Calculated properties

With MS-B86bl, we obtain for Zr2TiCu (space group P42/mmc) a calculated E_gap of 0.0 eV.